the second intermediate in the aqueous cleavage of the Ge-O bond of Ge(OH)3-OSiH3 (a cluster model of SiGe's oxide) by acid hydrolysis with H3O⁺, 2 further explicit waters, etchant at 1 mol/L, associative path; at this point: adduct; ωB97M-V/SMD//B3LYP-D4; Wiberg bond index of the Ge–O bond to the leaving group 0.45; IAO-derived charge of the germanium center 1.76 e; IAO charge q(O) of the leaving atom -0.84 e
α-GaN, As_N-Mn_Ga complex, charge +2, spin 1, about C3v symmetry, nucleus: Ga with 4 N at 1.93 to 1.95 Å, 5.82 Å from the atom with the most spin, mean of 6 alike; PBEsol on HSE06 geometries; nuclear quadrupole coupling constant (NQCC) of gallium-69 -6.54 MHz; atomic spin population (Voronoi partitioning) 0.001 electrons
Zn diffusion along the (10-12)[1-210] symmetric tilt grain boundary in hcp Ru; DFT-PBEsol (remark: the same calculation in r2SCAN missed its lab check; may depend on the cell's width); activation energy difference relative to bulk diffusion, along the easiest direction -1.28 eV; Qgb − Qv + E_seg (minimum over directions, E_seg < 0 for segregation) -1.87 eV
SiH₂I₂* → SiHI₂* + H* on I-precovered, Si-terminated tetragonal WSi₂(112) (5.6 I/nm²), 1.24 nm² surface supercell; rev-vdW-DF2 (remark: this method missed its lab check on clean surfaces' barriers; the layer has a lower arrangement that the search missed; the barrier may be too high, as the path starts above the reactants' lowest state; the surface itself rearranges; the layer rearranges into a higher form than its reference, and a lower one may exist; may include a further rebuilding of the surface; a lower path, on which other bonds change too, may exist); energy of the activated complex relative to the reactant in the gas phase 1.82 eV
rutile SnO2 in P42/mnm, S on O's site, net spin 1 μB at charge +1 and 0 μB at charge 0; DFT-HSE06 (remark: one charge is never the lowest (negative U); such barriers missed their lab check, and real ones can be far lower); classical electron trapping barrier from configuration-coordinate potential energy curves, defect charge +1 before capture 0.29 eV; non-radiative electron-capture barrier by Marcus theory, starting from charge state +1 0.26 eV; height of the crossing point above the initial-state minimum in the configuration coordinate diagram, hole capture at q = 0 0.02 eV; Marcus barrier height for hole trapping at the defect with charge 0 0.01 eV
the gas-phase protolysis MoOCl3 + CH3CH(CH3)OH → MoO(CH3CH(CH3)O)Cl2 + HCl; transition-state theory with Eckart tunneling on PBE0-D3(BJ)//ωB97X-D3(BJ) (remark: the same calculation in ωB97M-V missed its lab check on rates; overstated, as the saddle lies below the reactants); log₁₀ of the rate coefficient in cm³ molecule⁻¹ s⁻¹ at 100 °C in the high-pressure limit -13.1; log₁₀ of the rate coefficient in cm³ molecule⁻¹ s⁻¹ at 200 °C in the high-pressure limit -13.7; log₁₀ of the rate coefficient in cm³ molecule⁻¹ s⁻¹ at 300 °C in the high-pressure limit -14.1; log₁₀ of the rate coefficient in cm³ molecule⁻¹ s⁻¹ at 400 °C in the high-pressure limit -14.3
an S vacancy with added H near the interface of amorphous Al2O3 on monolayer MoS2, 1.5 Å into the monolayer MoS2 from interface 1; HSE06+D3(BJ) (remark: one site in one model); net spin polarization N↑ − N↓ in charge state -2 1 Bohr magnetons; H–Mo bond length, the shortest bond of the H atom, in charge state -2 1.887 Å; IAO partial charge on H (charge state -2) -0.18 e; Hirshfeld spin on the main spin-bearing atom, Mo, q = -2 0.67 Bohr magnetons
SiC in P63mc, interstitial B at the Si core of the basal 90° Shockley partial, 4H polytype, Burgers vector 1/3⟨1-100⟩, line along ⟨11-20⟩, glide plane (0001), core structure: glide set, with the single-period reconstruction, one defect per 12.3 Å of line; DFT-r2SCAN; distance between boron and its closest atom in the bulk, charge +1 1.74 Å; Löwdin atomic charge on B in the bulk (q = +1) -0.25 e
gas-phase insertion pathway from RuCl₄ + SiH₂ to Ru(SiH₂Cl)Cl₃; ωB97X-D3(BJ); internuclear distance R(Ru-Cl) of the ruptured bond in the reaction product 3.45 Å; Mayer's bond order for the ruptured ruthenium-chlorine bond in the reaction product 0.06; r_Ru–Si (new bond, product geometry) 2.33 Å; MBO of the newly formed Ru–Si bond in the product 0.93; r_Si–Cl (new bond, product geometry) 2.05 Å; MBO of the newly formed Si–Cl bond in the product 1.14
monoclinic ZrO2 in P21/c, Sc on Zr's site next to interstitial H, charge -1, spin 1/2, about C1 symmetry, nucleus: Zr with 7 O at 2.13 to 2.26 Å, with the most spin; PBEsol on HSE06 geometries (remark: hardly checked against measurements for such a metal; this charge is never the stable one; much of the isotropic part may be the PAW potential's error; the isotropic part is numerically unsure by about 3 MHz; the orbital term is left out, and may be large; the isotropic part lacks core polarization); isotropic hyperfine parameter a for zirconium-91 35.9 MHz
bare Pnma-NiSi(010) (shortest cell edge along b), surface Ni atom (bonded to 4 Si, and to N of the adsorbate; 0.2 Å above the adsorbate-free surface's top heavy atom; one of 2 alike) beside intact adsorbed Sn(NMe2)4, coverage 0.44 × 10¹⁴ cm⁻²; PBEsol ΔSCF on r²SCAN+rVV10 geometries (remark: its lab check passed, but had no case like this; the thin slab distorts; the surface is metastable, as it has a lower form; its calibration, in a metal, may not carry over; at best metastable, as a reacted form is lower); EB(Ni 2p3/2) (EF = 0, calibrated to one experimental line) 852.97 eV
amorphous HfSiO4, reaction Si-O + HBr → Si-Br + H-O of one molecule with one Si-O bond, at one 1.61 Å bond picked for a low transition state, with the attacked Si bonded to 4 O, and the leaving O to 1 Si and 1 Hf at an angle of 109° to the bond; transition-state theory on r²SCAN+rVV10 (remark: not checked against measurements; a learned potential made the glass; other bonds change too; may be several orders of magnitude too high; the search is unsure in glasses with a metal; the molecule is no longer intact at the start; rough, as the saddle's unstable mode wasn't resolved; the attacked bond doesn't fully break; a higher saddle may lie on the way; no tunnelling or back reaction); lg k at 25 °C (rate constant k in s⁻¹, reactant molecule already beside the bond) 3.1
amorphous phase of In-Ga-Zn-O with 1:1:2 cation stoichiometry, O atom (bonded to 1 Ga and 3 Zn; 3.42 Å from the defect) at an O vacancy (charge +2; the missing O was bonded to 4 Zn; nearest metals Zn at 2.2 Å, Zn at 2.5 Å, Zn at 2.6 Å, Ga at 3.3 Å and Ga at 3.6 Å); DFT-r2SCAN (remark: not checked against measurements; a learned potential made the glass; without the cell's charged background, about 0.2 eV higher per unit of positive charge; with the core hole its sign may differ); O 1s XPS binding energy shift (initial-state approximation) referenced to the mean of all O sites in the defect-free film 0.30 eV; O 1s BE shift (initial state only, same atom, defective minus pristine) 0.12 eV
In-doped cubic ZnS (F-43m) with 6.25% of the Zn sites substituted (1.6×10²¹ cm⁻³), neutral dopants arranged periodically, fixed undoped r2SCAN cell, without spin-orbit interaction; DFT-r2SCAN (remark: not checked against measurements; its carriers are neither clearly free nor bound); supercell magnetic moment per dopant atom 0.94 Bohr magnetons; magnetisation projected onto the In atom 0.31 Bohr magnetons; magnetic moment on the ligands of In 0.37 Bohr magnetons
amorphous phase of In-Ga-Zn-O with 3:2:1 cation stoichiometry, In atom (bonded to 5 O at 2.06 to 2.17 Å), defect-free, melt-quenched sample 3; LAK on r²SCAN geometries (remark: such values missed their lab check, which had only other elements; a learned potential made the glass); ¹¹⁵In NQCC (C_Q) 147 MHz
AsIn in F4̄3m, no. 216, under equibiaxial tensile strain in the (110) plane, relaxed along the normal; DFT-r2SCAN; initial biaxial modulus 113 GPa